Q: What does r2SCAN+D4 give for Bi₂Te₂Se (Immm)?
A: The formation energy from the elements is -0.2 eV/atom.
When Bi2Te2Se (R-3m) is measured, the formation enthalpy is -112 kJ/mol, or -0.232 eV/atom.

Task: estimate the r2SCAN-L result for YPd2Ga (Fm-3m).
Answer: formation energy from the elements -0.8 eV/atom

Task: estimate the optB88-vdW result for Rb₂Ag₂TiSe₄ (C222).
Answer: formation energy from the elements -1.0 eV/atom

Q: What does AM05 give for Sc₂Al₃Ge (R3̄m)?
A: The formation energy from the elements is -0.5 eV/atom.

Q: What does PET-OMat-S (machine-learned potential) give for NaLiMgTe₂ (P3m1)?
A: The formation energy from the elements is -1.0 eV/atom.

Task: estimate the MACE-MPA-0 (machine-learned potential) result for AlSb2O4Br (P4/mmm).
Answer: formation energy from the elements -1.7 eV/atom

Task: estimate the PET-OMat-S (machine-learned potential) result for BeCd3ZnTe5 (R3m).
Answer: formation energy from the elements -0.4 eV/atom

Task: estimate the LDA result for TiTaWGa (F-43m).
Answer: formation energy from the elements -0.2 eV/atom

Task: estimate the LDA result for Bi4Sb2S3 (P-3m1).
Answer: formation energy from the elements -0.2 eV/atom

Task: estimate the rSCAN result for NbSn₂S₂Se₄ (P3m1) (remark: doubtful: it includes the strain energy of another functional's geometry).
Answer: formation energy from the elements -0.6 eV/atom

Task: estimate the TM result for Al₄SnAs₂Se (I4̄2m).
Answer: formation energy from the elements -0.2 eV/atom

Q: What does HSE give for monoclinic Ga₂S₃ (remark: doubtful: it includes the strain energy of another functional's geometry)?
A: The formation energy from the elements is -0.8 eV/atom.
Measurements on Ga2S3 (Cc) find a formation enthalpy of -516.3 kJ/mol (298 K).